DFT results

Calculations on hexagonal Al₅GeSr₅ (space group P-6m2) with r2SCAN meta-GGA yield a reflection dip wavelength λ_dip of 400 nm and a reflectance at the dip minimum of 49 %.

Calculations on rhombohedral GeKSb (space group R3m) with r2SCAN with spin–orbit coupling yield a spin splitting ΔEVB of 83 meV, a spin-splitting coefficient αVB of 1.2 eV Å and a spin-orbit-induced spin splitting in the conduction band of 13 meV.

Calculations on FrAgCl2 (space group Cmcm) with r2SCAN+rVV10 yield an average QTAIM atomic volume of Fr of 40.1 Å^3, an average QTAIM atomic volume of Ag of 21.1 Å^3 and an average QTAIM atomic volume of Cl of 29.2 Å^3.

With r2SCAN meta-GGA, we obtain for monoclinic Al₂Cs₂F₂O₃ (space group C2/m) a principal EFG component Vzz at the Al site of 2.75 ×10²¹ V/m², a η of the EFG at Al of 0.03, an Al NQCC (absolute value) of 9.74 MHz, a highest nuclear quadrupole resonance frequency of aluminum of 2.92 MHz, a principal EFG component Vzz at the F site of 5.13 ×10²¹ V/m² and a η of the EFG at F of 0.02.

Calculations on trigonal BaO₆PdRh (space group P312) with r2SCAN meta-GGA yield a CBM effective mass of 14.00 m_0.

With r2SCAN+rVV10, we obtain for triclinic C₆H₁₆N₂O₁₀Te₂V₂ (space group P-1) a C24 of -7.7 GPa, a C25 of 2.3 GPa, a C26 of 7.2 GPa, a C34 of -2.1 GPa, a C35 of -4.7 GPa and a C36 of 2.2 GPa.

With r2SCAN+rVV10, we obtain for orthorhombic Rb₂S₄TiZn (space group Fddd) a V/N of 27.7 A^3/atom.

With r2SCAN meta-GGA, we obtain for BaPd2Ge2 (space group Cmcm) a plasma frequency ωp of 3.15 eV, a r.m.s. Fermi speed of 5.57 ×10⁵ m/s, a bulk resistivity × electron mean free path of 29.0 ×10⁻¹⁶ Ω m², a lowest Drude plasma frequency of 2.79 eV, a ħω_p (max) of 3.37 eV and a ρ0λ along the best axis of 26.9 ×10⁻¹⁶ Ω m².

With r2SCAN+rVV10, we obtain for triclinic NbH₁₀C₄OS₂Cl₃ (space group P1) an O NQCC (absolute value) of 3.18 MHz and a highest nuclear quadrupole resonance frequency of oxygen of 0.938 MHz.

Calculations on monoclinic Au₆Ba₂BiZn (space group C2/m) with r2SCAN meta-GGA yield a computed band-gap energy (incl. SOC) of 0.00 eV.

With r2SCAN+rVV10, we obtain for monoclinic MnC₆O₂N₆H₈ (space group C2/m) an O NQCC (absolute value) of 10.7 MHz and a highest nuclear quadrupole resonance frequency of oxygen of 2.92 MHz.

With r2SCAN meta-GGA, we obtain for tetragonal ordered Zr₀.₅Ti₀.₅In (space group P4/mmm) a fractional change in magnetic moment per fractional change in volume of 1.83 and a modulus of hydrostatic compression of 96.9 GPa.

With r2SCAN meta-GGA, we obtain for tetragonal As₃SiZr₂ (space group P-4m2) a principal EFG component Vzz at the Zr site of -1.98 ×10²¹ V/m², a η of the EFG at Zr of 0.01, a Zr NQCC (absolute value) of 8.43 MHz, a highest nuclear quadrupole resonance frequency of zirconium of 2.53 MHz, a principal EFG component Vzz at the Si site of -8.05 ×10²¹ V/m² and a η of the EFG at Si of 0.00.

Calculations on trigonal Ir₂La₆Pt (space group P-31m) with r2SCAN meta-GGA yield a mean Bader charge on lanthanum atoms of 1.09 e, a mean Bader charge on iridium atoms of -2.19 e and a mean Bader charge on platinum atoms of -2.14 e.

Calculations on triclinic C₁₅H₁₁ClO₂ (space group P-1) with r2SCAN with spin–orbit coupling yield a SOC-corrected r2SCAN band gap of 2.73 eV.

Calculations on WRh2Pt (space group Amm2) with r2SCAN meta-GGA yield a plasma frequency ωp of 2.96 eV, a r.m.s. Fermi speed of 2.75 ×10⁵ m/s, a bulk resistivity × electron mean free path of 17.4 ×10⁻¹⁶ Ω m², a lowest Drude plasma frequency of 2.26 eV, a ħω_p (max) of 3.30 eV and a ρ0λ along the best axis of 14.8 ×10⁻¹⁶ Ω m².

Calculations on C10H12AgF4N2NbO3 (space group Cmme) with r2SCAN+rVV10 yield a m*h,∥c of 2.1 m_0.

With r2SCAN+rVV10, we obtain for C11H15N3O5 (space group P-1) a computed VBM–CBM gap of 3.32 eV.

With r2SCAN meta-GGA, we obtain for Y6Ru2Bi (space group Immm) a plasma frequency ωp of 1.65 eV, a r.m.s. Fermi speed of 2.02 ×10⁵ m/s, a bulk resistivity × electron mean free path of 40.9 ×10⁻¹⁶ Ω m², a lowest Drude plasma frequency of 1.55 eV, a ħω_p (max) of 1.71 eV and a ρ0λ along the best axis of 34.7 ×10⁻¹⁶ Ω m².

Calculations on cubic CuMgRhSc (space group F-43m) with r2SCAN meta-GGA yield a compression modulus of 110 GPa.

Calculations on trigonal Br₆CsNaTh (space group P-31c) with r2SCAN+rVV10 yield an average QTAIM atomic volume of Cs of 40.6 Å^3, an average QTAIM atomic volume of Na of 9.5 Å^3, an average QTAIM atomic volume of Th of 21.4 Å^3 and an average QTAIM atomic volume of Br of 44.8 Å^3.

Calculations on Cu3Ga (space group Pm-3m) with r2SCAN meta-GGA yield an interband ε2 at 3 eV of 6.3 and an interband ε2 at 5 eV of 6.7.

Calculations on monoclinic Ge₄La₃Zn₂ (space group C2/m) with r2SCAN meta-GGA yield a La-5d N(EF) per eV per La atom of 0.71, a La-4f N(EF) per eV per La atom of 0.077, a Zn-3d N(EF) per eV per Zn atom of 0.009, a Ge-4s N(EF) per eV per Ge atom of 0.025 and a Ge-4p N(EF) per eV per Ge atom of 0.11.

With r2SCAN meta-GGA, we obtain for tetragonal FeGe₂Zr₂ (space group P4/mbm) an average QTAIM atomic volume of Zr of 15.1 Å^3, an average QTAIM atomic volume of Fe of 16.4 Å^3 and an average QTAIM atomic volume of Ge of 20.3 Å^3.

Calculations on Sr2Rh2ZnGa (space group Ibam) with r2SCAN meta-GGA yield a Ga NQCC (absolute value) of 2.86 MHz and a highest nuclear quadrupole resonance frequency of gallium of 1.45 MHz.

With r2SCAN meta-GGA, we obtain for tetragonal GaMgRh₄Sc₂ (space group P4/mmm) a V/N of 15.2 A^3/atom.

Calculations on PdPt15Cu4 (space group P4/mmm) with r2SCAN meta-GGA yield a mean Bader charge on palladium atoms of 0.18 e, a mean Bader charge on platinum atoms of -0.15 e and a mean Bader charge on copper atoms of 0.51 e.

Calculations on orthorhombic CCa₄N₄ (space group Pnma) with r2SCAN meta-GGA yield a C 2p PDOS per atom integrated over occupied states of 2.0, an occupied C 2p band centre relative to the VBM of -6.62 eV, a N 2p PDOS per atom integrated over occupied states of 4.5 and an occupied N 2p band centre relative to the VBM of -2.26 eV.

With r2SCAN meta-GGA, we obtain for cubic Fe₄MgSc (space group F-43m) a minimum Fe–Fe interatomic distance of 2.47 Å, a dNN(Sc–Fe) of 2.92 Å and a dNN(Mg–Fe) of 2.93 Å.

Calculations on Tl5AgI6 (space group C2/m) with r2SCAN+rVV10 yield an E_f of -0.61 eV per atom.

With r2SCAN meta-GGA, we obtain for rhombohedral Cr₃Na₄NiSe₈ (space group R-3m) an E_f of -0.98 eV per atom.

With r2SCAN meta-GGA, we obtain for monoclinic IrLa₈Rh₃ (space group Cm) (remark: elastically unstable) a C46 of -1.5 GPa.